Simulation summary

KIO$_{2}$F$_{2}$ in Pca2$_{1}$, No. 29, (100)-oriented surface, 4.1 Å film by HSE06 -> mean nearest-neighbor separation 2.004 Å, height difference between the highest and lowest nuclei in the film 2.527 Å, separation of the closest pair of atoms 1.756 Å
MgYNi$_{2}$Si$_{2}$ in P$\bar{3}$m1, No. 164, (11$\bar{2}$0)-oriented surface, 6.0 Å film by r2SCAN -> mean nearest-neighbor separation 2.443 Å, height difference between the highest and lowest nuclei in the film 4.615 Å, separation of the closest pair of atoms 2.282 Å